Calculated properties

Task: estimate the r2SCAN result for an ordered alloy with Sc on 1 of 8 In sites in InP [F-43m] (neutral In7ScP8 cell of symmetry F-43m, in tension along [111], other stresses relaxed).
Answer: shortest interatomic distance d(In–P) at the highest stress for pairs that were neighbours before straining 2.56 Å, d_max(In–P) at peak stress over pairs that are neighbors at zero strain 3.00 Å, shortest interatomic distance d(Sc–P) at the highest stress for pairs that were neighbours before straining 2.59 Å and d_max(Sc–P) at peak stress over pairs that are neighbors at zero strain 2.83 Å